Computed values

formula & case & functional & remark & result \\
\hline
HfO$_2$ (amorphous) & one Ne atom & rev-vdW-DF2 on r2SCAN+rVV10 geometries & not checked against measurements; a learned potential made the glass; in some cells the gas only turns or shifts at the saddle, or a lower path may be missing, or a structure isn't fully relaxed & migration barrier from the lowest-energy site to the highest saddle point on the most favorable path through the glass, median across 5 simulation cells 2.20 eV \\
sp²-bonded amorphous BN & one Ne atom, in a ring of 6 B and 6 N atoms at the bottleneck of a single cell, with a closest contact of 2.17 Å (Ne–B), centered 1.88 Å from the nearest atom in the unperturbed amorphous structure & PBE0-D3(BJ) on r2SCAN+rVV10 geometries & not checked against measurements; the glass is a bond-switching model; counted from a lower form of the glass & diffusion barrier (highest point on the lowest-barrier path through the glass, relative to the lowest-energy site) 3.19 eV \\
Si$_{30}$C$_{10}$O$_{55}$H$_{30}$ supercell representing OSG (SiCOH) with 1 terminal methyl per 3 Si & one N2 molecule, bottleneck of one cell, d(center–nearest atom) = 1.34 Å in the unperturbed host, guest–host d$_{min}$ = 2.47 Å for N···H & r2SCAN+rVV10 & not checked against measurements; the glass is a bond-switching model; a structure isn't fully relaxed & diffusion barrier (highest point on the lowest-barrier path through the glass, relative to the lowest-energy site) 0.73 eV \\
amorphous Si$_{28}$B$_6$P$_4$O$_{75}$ (BPSG, 3 B : 2 P : 14 Si) & one NH3 molecule, at the bottleneck of one simulation cell, in a ring of 8 Si, 3 B, 1 P and 12 O atoms, centered 2.08 Å from the nearest atom of the unperturbed glass, shortest contact H–O 1.91 Å & r2SCAN on r2SCAN+rVV10 geometries & not checked against measurements; the glass is a bond-switching model; a lower path may be missing; a structure isn't fully relaxed & diffusion barrier (highest point on the lowest-barrier path through the glass, relative to the lowest-energy site) 1.55 eV \\
Si$_4$O$_5$N$_2$ (amorphous) & one NO molecule, bottleneck site of one cell, centred 1.97 Å from the nearest atom of the original gas-free glass, encircled by 8 Si, 3 N and 5 O ring atoms, nearest contact oxygen to oxygen at 2.41 Å & r2SCAN on r2SCAN+rVV10 geometries & not checked against measurements; a learned potential made the glass; the search can miss sites where the gas takes an electron or reacts; a structure isn't fully relaxed & diffusion barrier (highest point on the lowest-barrier path through the glass, relative to the lowest-energy site) 0.96 eV \\
Si$_{46}$N$_{32}$C$_{26}$H$_{28}$ model of a-SiCN:H at 21 at% H & one CO molecule, one cell's bottleneck, 11 Si/7 C/4 N ring, center 1.87 Å from nearest pristine-glass atom, min. contact 2.07 Å (O–H) & rev-vdW-DF2 on r2SCAN+rVV10 geometries & not checked against measurements; the glass is a bond-switching model; for the intact gas, which may also react with the glass; counted from a lower form of the glass & diffusion barrier (highest point on the lowest-barrier path through the glass, relative to the lowest-energy site) 0.92 eV \\
bond-switch-generated a-SiO$_2$ of normal density & one triplet O2 molecule, at the limiting constriction of one model cell, a ring with 7 Si and 7 O, centered 2.46 Å from the closest atom of the gas-free glass, tightest contact O–O at 2.52 Å & rev-vdW-DF2 on r2SCAN+rVV10 geometries & the same calculation in r2SCAN+rVV10 missed its lab check on average over such films; the glass is a bond-switching model; the search can miss sites where the gas takes an electron or reacts; a structure isn't fully relaxed & diffusion barrier (highest point on the lowest-barrier path through the glass, relative to the lowest-energy site) 0.78 eV \\
SiBCN glass (H atomic fraction 8%, model stoichiometry Si$_{28}$B$_{24}$N$_{54}$C$_8$H$_{10}$) & one CH4 molecule, passing through a ring of 8 Si, 3 B and 11 N at one cell's bottleneck, centered 1.61 Å from the nearest atom of the glass before gas insertion, closest approach H to H 1.89 Å & r2SCAN on r2SCAN+rVV10 geometries & not checked against measurements; the glass is a bond-switching model; for the intact gas, which may also react with the glass; counted from a lower form of the glass & diffusion barrier (highest point on the lowest-barrier path through the glass, relative to the lowest-energy site) 2.25 eV \\
Si$_2$N$_2$O (amorphous) & one Ar atom, single-cell bottleneck in a ring containing 6 silicon, 5 nitrogen and 1 oxygen atoms, center-to-nearest-atom distance 1.56 Å in the pristine glass, closest approach 2.23 Å between Ar and O & PBE0-D3(BJ) on r2SCAN+rVV10 geometries & not checked against measurements; a learned potential made the glass; counted from a lower form of the glass & diffusion barrier (highest point on the lowest-barrier path through the glass, relative to the lowest-energy site) 5.73 eV \\
SiN:H (amorphous, H content 20 at.%, model Si$_{44}$N$_{62}$H$_{26}$) & one Xe atom, one cell's bottleneck, 7 Si/7 N ring, center 1.38 Å from nearest undisplaced glass atom, min. contact Xe–H 2.28 Å & r2SCAN on r2SCAN+rVV10 geometries & not checked against measurements; the glass is a bond-switching model; bonds of the glass change; counted from a lower form of the glass & diffusion barrier (highest point on the lowest-barrier path through the glass, relative to the lowest-energy site) 5.58 eV \\
amorphous Al2SiO5 & one triplet O2 molecule & r2SCAN on r2SCAN+rVV10 geometries & not checked against measurements; a learned potential made the glass; the search can miss sites where the gas takes an electron or reacts; in some cells counted from a lower form of the glass & migration barrier from the lowest-energy site to the highest saddle point on the most favorable path through the glass, median across 5 simulation cells 2.12 eV \\
organosilicate glass (SiCOH) with two methyl groups to three Si (modelled as Si27C18O45H54) & one NO molecule, at one cell's bottleneck, centred 1.74 Å from the nearest atom of the undisturbed glass, closest contact O to H 2.51 Å & r2SCAN on r2SCAN+rVV10 geometries & not checked against measurements; the glass is a bond-switching model; the search can miss sites where the gas takes an electron or reacts; what the saddle joins is unconfirmed; a structure isn't fully relaxed; the top is approximate, as no saddle converged & diffusion barrier (highest point on the lowest-barrier path through the glass, relative to the lowest-energy site) 0.13 eV \\